We ran r²SCAN+U on Cs3Mn3V4O16 [P-1] and found that its bipolar splitting energy is 0.00 eV.